Simulation summary

Formula, Case, Method, Remark, Result
iPrOH adsorbed on bare Pt(111), "coverage 0.94 per nm², intact", r2SCAN+rVV10, -, "total Bader charge summed over the adsorbate atoms, net of nuclear charge 0.12 e; work function change upon adsorption -1.00 eV"
SiH3SiHSiH3 adsorbed on silicon-terminated NiSi2(111) after deposition of 15.6 at./nm² of silicon, 1.15 nm² surface supercell, rev-vdW-DF2, the surface itself rearranges; the layer rearranges into a lower form than its reference, q_Bader(ads) 0.10 e; adsorption-induced work function change -0.44 eV; highest harmonic vibrational frequency of the adsorbate 2153 cm⁻¹
aniline adsorbed on β-Si3N4(0001) with 6.0 Cl and 6.0 NH per nm², "coverage 0.67 per nm², intact", r2SCAN+rVV10, -, "total Bader charge summed over the adsorbate atoms, net of nuclear charge 0.02 e; change in vacuum level on adsorption 0.24 eV"
atomic Cl adsorbed on Ni/Si-terminated NiSi(111) precovered with 1.9 Me-amd per nm², "1.54 nm² cell, Me-amd: N,N'-dimethylacetamidinate", rev-vdW-DF2, "the layer rearranges into a higher form than its reference, and a lower one may exist; the search may have missed a lower arrangement of the layer", q_Bader(ads) -0.77 e; adsorption-induced work function change -0.32 eV; highest harmonic vibrational frequency of the adsorbate 277 cm⁻¹
"CH3CH2C(ads) on HfSi(210) (Si-term., b < c < a)", -, rev-vdW-DF2, -, q_Bader(ads) -1.48 e; adsorption-induced work function change at a coverage of one adsorbate per 1.07 nm² -0.22 eV; highest harmonic vibrational frequency of the adsorbate 3009 cm⁻¹
iPrOH adsorbed on bare rutile TiO2(110), 0.87 intact molecules per nm², r2SCAN+rVV10, -, "total Bader charge summed over the adsorbate atoms, net of nuclear charge 0.09 e; change in vacuum level on adsorption -0.90 eV"
CH3CHOH adsorbed on Mo(110) precovered with 10.7 O per nm², 1.12 nm² cell, rev-vdW-DF2, the layer has a lower arrangement that the search missed, q_Bader(ads) -0.13 e; adsorption-induced work function change -0.64 eV; highest harmonic vibrational frequency of the adsorbate 3458 cm⁻¹
CH2C(O)O adsorbed on the Ir(100) surface, -, rev-vdW-DF2, -, q_Bader(ads) -0.73 e; adsorption-induced work function change at a coverage of one adsorbate per 1.19 nm² -0.26 eV; highest harmonic vibrational frequency of the adsorbate 3100 cm⁻¹
O3 adsorbed on Rh(111) precovered with 9.9 CO per nm², 1.01 nm² cell, rev-vdW-DF2, it may split as it lands, q_Bader(ads) -0.67 e; adsorption-induced work function change -0.07 eV; highest harmonic vibrational frequency of the adsorbate 820 cm⁻¹
COOH adsorbate on Al/Cu-terminated θ-phase CuAl2(101), -, rev-vdW-DF2, -, q_Bader(ads) -0.71 e; adsorption-induced work function change at a coverage of one adsorbate per 1.41 nm² 0.01 eV; highest harmonic vibrational frequency of the adsorbate 3545 cm⁻¹
"RuO4 adsorbed on Cl-terminated Si(111), with one Cl on each top Si atom", 0.87 intact molecules per nm², r2SCAN+rVV10, "at best metastable, as a reacted form is lower in r2SCAN+rVV10", "total Bader charge summed over the adsorbate atoms, net of nuclear charge -0.02 e; change in vacuum level on adsorption 0.05 eV"
"NiCp2 adsorbed on Ru(0001), with a quarter layer of O in hcp hollows (2×2)", 0.99 intact molecules per nm², r2SCAN+rVV10, "partly dissociated, with a bond stretched by over 18%", "total Bader charge summed over the adsorbate atoms, net of nuclear charge -0.14 e; work function change upon adsorption -0.94 eV; magnitude of the net Hirshfeld spin moment on the adsorbate 0.00 μB"
Sc(Me-amd)3 adsorbed on Al/Sc-terminated Al3Sc(111) precovered with 2.0 Me-amd per nm², "2.03 nm² cell, Me-amd: N,N'-dimethylacetamidinate", rev-vdW-DF2, -, q_Bader(ads) -0.02 e; adsorption-induced work function change -0.05 eV; highest harmonic vibrational frequency of the adsorbate 3065 cm⁻¹
trisilylamine adsorbed on amorphous HfO2 with 6.7 F per nm², "coverage 0.84 per nm², intact", r2SCAN+rVV10, "one small patch, and a learned potential made the glass; the surface is metastable, as it has a lower form", "total Bader charge summed over the adsorbate atoms, net of nuclear charge 0.09 e; change in vacuum level on adsorption -0.57 eV"
AlH adsorbed on Al/Cu-terminated η2-CuAl(001) (axes b < c < a), -, rev-vdW-DF2, -, q_Bader(ads) -0.29 e; adsorption-induced work function change at a coverage of one adsorbate per 1.23 nm² 0.17 eV; highest harmonic vibrational frequency of the adsorbate 1207 cm⁻¹
"MoCl4 adsorbed on (112)-oriented, Si-terminated tetragonal MoSi2 after prior adsorption of 5.6 I atoms/nm²", 1.24 nm² surface supercell, rev-vdW-DF2, "the surface itself rearranges; the layer rearranges into a higher form than its reference, and a lower one may exist; the search may have missed a lower arrangement of the layer", q_Bader(ads) -1.23 e; adsorption-induced work function change 0.23 eV; highest harmonic vibrational frequency of the adsorbate 332 cm⁻¹